DFT results

1. ordered Si0.5Ge0.5 (space group Cm), +2.4% biaxial strain parallel to (001): Tersoff (force field) atomic volume 21.9 Å3/atom